Q: What does r²SCAN give for intermetallic IrCu2Zn8 (Immm)?
A: The permittivity at 633 nm (ε1) is -11 and the permittivity at 633 nm (ε2) is 18.

Task: estimate the r²SCAN result for W2Rh5Pt (Amm2).
Answer: permittivity at 633 nm (ε1) 18 and permittivity at 633 nm (ε2) 45

Task: estimate the r²SCAN result for intermetallic HoGa3 (P63/mmc).
Answer: permittivity at 633 nm (ε1) -14 and permittivity at 633 nm (ε2) 33

Q: What does r²SCAN give for intermetallic Rh3PdSn4 (Pm)?
A: The permittivity at 633 nm (ε1) is 0.04 and the permittivity at 633 nm (ε2) is 19.

Task: estimate the r²SCAN result for Sr2Zn2In (C2/c).
Answer: permittivity at 633 nm (ε1) -11 and permittivity at 633 nm (ε2) 13

Task: estimate the r²SCAN result for intermetallic AgZnAl2 (P2/m).
Answer: permittivity at 633 nm (ε1) -23 and permittivity at 633 nm (ε2) 21

Q: What does r²SCAN give for intermetallic CaAu5Zn (I-4m2)?
A: The permittivity at 633 nm (ε1) is -12 and the permittivity at 633 nm (ε2) is 20.

Q: What does r2SCAN+rVV10 give for barium calcium antimonide (BaCaSb4) (Pm)?
A: The permittivity at 633 nm (ε1) is 12 and the permittivity at 633 nm (ε2) is 16.

Q: What does r²SCAN give for intermetallic YPdPb (P-62m)?
A: The permittivity at 633 nm (ε1) is -2.0 and the permittivity at 633 nm (ε2) is 21.

Task: estimate the r²SCAN result for intermetallic LaZn2Sn2 (I4/mmm).
Answer: permittivity at 633 nm (ε1) -0.33 and permittivity at 633 nm (ε2) 21

Q: What does r²SCAN give for rubidium sodium magnesium fluoride (Rb2NaMgF6) (Fm-3m)?
A: The permittivity at 633 nm (ε1) is 1.2 and the permittivity at 633 nm (ε2) is 0.05.

Q: What does r²SCAN give for Ni3Pt2Zn4 (C2/m)?
A: The permittivity at 633 nm (ε1) is -9.4 and the permittivity at 633 nm (ε2) is 18.

Q: What does r²SCAN give for Y3Cu (Immm)?
A: The permittivity at 633 nm (ε1) is -0.85 and the permittivity at 633 nm (ε2) is 14.

Q: What does r²SCAN give for La2Cu3ZnAl4 (P-4m2)?
A: The permittivity at 633 nm (ε1) is 1.3 and the permittivity at 633 nm (ε2) is 15.

Q: What does r²SCAN give for Ba5Zn4Ga (P4/mmm)?
A: The permittivity at 633 nm (ε1) is -5.4 and the permittivity at 633 nm (ε2) is 14.

Q: What does r2SCAN+rVV10 give for intermetallic Y2AgBi4 (P-4m2)?
A: The permittivity at 633 nm (ε1) is 2.0 and the permittivity at 633 nm (ε2) is 13.

Q: What does r2SCAN+rVV10 give for BaSnP (P4/nmm)?
A: The permittivity at 633 nm (ε1) is 4.0 and the permittivity at 633 nm (ε2) is 11.

Q: What does r²SCAN give for Sc2MgN (Cmcm)?
A: The permittivity at 633 nm (ε1) is -2.4 and the permittivity at 633 nm (ε2) is 14.

Q: What does r²SCAN give for Ba2Pd6BiAs (R-3m)?
A: The permittivity at 633 nm (ε1) is 1.9 and the permittivity at 633 nm (ε2) is 17.

Q: What does r²SCAN give for intermetallic HfZrPd4Al2 (P-6m2)?
A: The permittivity at 633 nm (ε1) is 7.4 and the permittivity at 633 nm (ε2) is 8.2.

Q: What does r²SCAN give for intermetallic Y3Mg3Rh2Ir (P-62m)?
A: The permittivity at 633 nm (ε1) is -4.0 and the permittivity at 633 nm (ε2) is 21.

Task: estimate the r²SCAN result for intermetallic La2Y (R-3m).
Answer: permittivity at 633 nm (ε1) -13 and permittivity at 633 nm (ε2) 23

Task: estimate the r²SCAN result for Ta4AuC2P (P-6m2).
Answer: permittivity at 633 nm (ε1) -0.21 and permittivity at 633 nm (ε2) 21

Task: estimate the r²SCAN result for sodium nickel phosphide (NaNi4P3) (P4/mmm).
Answer: permittivity at 633 nm (ε1) -4.8 and permittivity at 633 nm (ε2) 8.5

Q: What does r²SCAN give for Zr3GeAs2 (Immm)?
A: The permittivity at 633 nm (ε1) is 8.2 and the permittivity at 633 nm (ε2) is 13.

Q: What does r2SCAN+U give for silver manganese oxide (AgMn7O12) (Im-3)?
A: The permittivity at 633 nm (ε1) is 4.8 and the permittivity at 633 nm (ε2) is 4.3.

Q: What does r²SCAN give for intermetallic Ca5MgNi4 (C2/m)?
A: The permittivity at 633 nm (ε1) is -4.3 and the permittivity at 633 nm (ε2) is 12.

Q: What does r²SCAN give for Ta3Al3B (Fd-3m)?
A: The permittivity at 633 nm (ε1) is 5.7 and the permittivity at 633 nm (ε2) is 24.

Q: What does r²SCAN give for intermetallic Ca3In2Sn4 (C2/m)?
A: The permittivity at 633 nm (ε1) is 9.4 and the permittivity at 633 nm (ε2) is 24.

Task: estimate the r²SCAN result for intermetallic Hf2RhPd (C2/m).
Answer: permittivity at 633 nm (ε1) 1.7 and permittivity at 633 nm (ε2) 19

Task: estimate the r²SCAN result for intermetallic Ba2Pt4In3Sn (P-4m2).
Answer: permittivity at 633 nm (ε1) -9.8 and permittivity at 633 nm (ε2) 15

Q: What does r²SCAN give for intermetallic Sc2HfCo3 (P4/mmm)?
A: The permittivity at 633 nm (ε1) is 9.1 and the permittivity at 633 nm (ε2) is 14.